Calculated properties

C<sub>2</sub>H<sub>5</sub>* dissociation to CH<sub>3</sub>CH* + H* on the (110) face of the γ phase of TiAl, Al-terminated by harmonic transition-state theory on optB88-vdW//rev-vdW-DF2 (remark: the same calculation in rev-vdW-DF2 missed its lab check on barriers) → 200 °C forward rate constant, log10(k/s⁻¹) 4.9, 300 °C forward rate constant, log10(k/s⁻¹) 6.2, 400 °C forward rate constant, log10(k/s⁻¹) 7.1, log10 of the reverse rate coefficient in s⁻¹ per surface site at 300 °C, for unit coverages of the reacting species 2.2
decomposition step of surface-bound cyclic C(CHCH<sub>3</sub>)CHCHCHCH to cyclic C(CHCH<sub>2</sub>)CHCHCHCH plus adsorbed H on Ru(10-11) by optB88-vdW//rev-vdW-DF2 (remark: the same calculation in rev-vdW-DF2 missed its lab check) → activation barrier relative to the adsorbed reactant 0.41 eV, transition-state energy relative to the gas-phase reactant -3.32 eV
Mg-Ta co-doped m-HfO<sub>2</sub> (P21/c), 6.25 cat% Mg and 12.5 cat% Ta, stress-free, Hf<sub>26</sub>Ta<sub>4</sub>Mg<sub>2</sub>O<sub>64</sub> SQS supercell, one configuration by r2SCAN+rVV10 → mean static dielectric constant at fixed strain 18.1, smallest principal static relative permittivity, strain-clamped 14.8, intermediate principal low-frequency dielectric constant at constant strain, ionic plus electronic 18.8, maximum principal value of the clamped static dielectric tensor (constant strain) 20.6
transition state for Al(CH<sub>3</sub>)<sub>3</sub> + Si(NH<sub>2</sub>)(OSiH<sub>3</sub>)<sub>3</sub> → Al(NHSi(OSiH<sub>3</sub>)<sub>3</sub>)(CH<sub>3</sub>)<sub>2</sub> + CH<sub>4</sub> in the gas phase, singlet path; second reactant: a molecular model of an amino group on oxide; surface modeled: silicon oxynitride by ωB97X-D3(BJ) → imaginary frequency ν‡ (absolute value) 1485 cm^-1, additional inter-reactant Al–H bond distance 1.79 Å, Mayer bond order of the additional Al–H bond between the two reactants 0.19, Hirshfeld charge of the first reactant fragment -0.01 e